| compound | case | method | remark | result |
|---|---|---|---|---|
| the reaction CH3CH(CH3)NC(CH3)NC(CH2)CH3* → CH3CH(CH3)NC(CH3)NC(CH)CH3* + H* on Co/Si-terminated CoSi(100) | - | harmonic transition-state theory on rev-vdW-DF2 | this method missed its lab check on barriers | log10 of the rate constant of the forward reaction in s⁻¹ at 200 °C 1.4; log10 of the rate constant of the forward reaction in s⁻¹ at 300 °C 3.6; log10 of the rate constant of the forward reaction in s⁻¹ at 400 °C 5.1; log10 of the reverse rate constant in s⁻¹ at 300 °C, per site at unit coverages 12.3 |
| MnP-type NiSi | Cd-for-Ni substitution (Cd_{Ni}) | PBEsol | not checked against measurements | change in defect formation energy at -1.5% volumetric strain under hydrostatic deformation 211 meV; change in defect formation energy at +1.5% volumetric strain under hydrostatic deformation -205 meV; strain-induced change in formation energy, (001) biaxial strain of -2% 360 meV; strain-induced change in formation energy, (001) biaxial strain of +2% -342 meV; formation energy change ΔE_form (uniaxial stress ∥ [100], -1% strain) 44 meV; formation energy change ΔE_form (uniaxial stress ∥ [100], +1% strain) -45 meV |